β-Si3N4(0001) with 6.0 NH2 and 6.0 NH per nm², surface Si atom (bonded to 4 N; 2.9 Å below the surface's top heavy atom; one of 9 alike) by r2SCAN+rVV10 => shortest Si–N bond 1.71 Å, distance from Si to its farthest bonded N neighbor 1.74 Å